Simulation summary

Compound & Space group & System & Theory & Remark & Result \\
\hline
the gas-phase dissociative ionization e⁻ + RuCp(SiH3)(CO) → RuCp(SiH3) + CO⁺ + 2 e⁻ & - & - & ωB97M-V//ωB97X-D3(BJ) & not checked against measurements & thermodynamic threshold energy at 0 K 16.86 eV \\
bare molybdenum(110) & - & reaction [C6H5O]* + MoO2Cl2 → Cl* + [C6H5O]MoO2Cl* at a full inhibitor layer of phenol (bound by phenol → C6H5O* + ½ H2; 2.6 per nm²), 1.54 nm² cell & optB88-vdW//r²SCAN+rVV10 & not checked against measurements; the top may be a constrained point on the way into the layer & transition-state energy relative to the separated reactants 0.30 eV \\
CN(ads) on Ru(10-15) & - & - & r²SCAN+rVV10//rev-vdW-DF2 & the same calculation in rev-vdW-DF2 missed its lab check & energy of formation from CH$_{4}$(g), NH$_{3}$(g) and H$_{2}$(g) 0.92 eV \\
bare amorphous InGaZnO4 & - & intact adsorbed AsH3, coverage 0.86 per nm² & r²SCAN on r²SCAN+rVV10 geometries & one small patch, and a learned potential made the glass & adsorbate-induced vacuum level shift relative to the adsorbate-free surface -0.86 eV \\
isolated slab with 8 metal-atom layers built from bulk P21/c HfO$_{2}$ in the (110) orientation & - & at +1.5% biaxial strain, bare & one-shot HSE06 on r²SCAN+rVV10 orbitals and geometries & not checked against measurements; the k-mesh can miss a band edge & electron affinity from the bulk CBM, averaged over both surfaces 1.16 eV \\
wurtzite GaN with Sb on 4.17% of the cation sites & - & stress-free, one quasi-random Ga46Sb2N48 cell, uniform polarization reversal through the layered hexagonal structure & DFT-LDA & not checked against measurements & relative energy of the reversed state (initial state = 0, dopants not redistributed) 0.0 meV per formula unit; spontaneous polarization P$_{s}$ (half the switched charge along c) 131.3 μC/cm² \\
host Zn-O bond close to the interface of an amorphous Al$_{2}$O$_{3}$ film on amorphous InGa$_{3}$Zn$_{2}$O$_{8}$ & - & 1.6 Å into the amorphous InGa3Zn2O8 from interface 1, total charge 0, reaction: Zn-O + H2 → Zn-H + H-O & HISS & one path at one site in one model; not checked against measurements & E$_{a}$ (forward) 0.49 eV; E$_{a}$,rev 0.33 eV; ΔE = E$_{final}$ − E$_{initial}$ 0.16 eV \\
nickel disilicide (NiSi$_{2}$) & Fm-3m, no. 225 & randomly located hydrogen interstitial defects (H_i), 2.9 per 100 lattice sites & GGA-PBEsol & - & RMS atomic displacement from lattice sites 0.04 Å; largest principal strain against the perfect crystal at equal volume (in any cell, uncertain by up to 2 points) 0.6 %; mean number of silicon neighbours around an interstitial 8; mean number of nickel neighbours around an interstitial 5.9 \\
gas-phase ion-pair formation e⁻ + InCl2(NEt2) → InCl(NEt2)⁺ + Cl⁻ + e⁻ & - & - & ωB97M-V//ωB97X-D3(BJ) & not checked against measurements & thermodynamic threshold energy at 0 K 7.04 eV \\
elemental silicon (Si) & - & substitutional Mg dopant, charge 0, spin 1, about C3v symmetry, nucleus: Mg with 4 Si at 2.49 to 2.61 Å, part of the defect, 2.58 Å from the atom with the most spin & DD-PBE0 on HSE06 geometries & rough, as it's sensitive to the k-mesh & ²⁵Mg quadrupolar coupling constant C$_{Q}$ -11.7 MHz \\
4H-SiC & P63mc & O on C's site next to S on C's site, 4H polytype, charge +1, C1 symmetry, atom: the defect's O, with 3 Si as neighbours & RPBE at r²SCAN's lattice & may depend on the cell's size and k-points & ω$_{E}$ (stiffest axis, all other atoms clamped) 520 cm^-1 \\
reaction N2* → 2 N* on N-terminated ε-TaN(10-11) & - & - & harmonic transition-state theory on rev-vdW-DF2 & this method missed its lab check on barriers & log10 k$_{f}$(200 °C) in s⁻¹ 2.5; log10 k$_{f}$(300 °C) in s⁻¹ 4.4; log10 k$_{f}$(400 °C) in s⁻¹ 5.7; common logarithm of the rate constant of the back reaction in s⁻¹ per site, at 300 °C and unit coverages -7.7; common logarithm of the reaction probability per molecule striking the surface from the gas at 300 °C 0.0 \\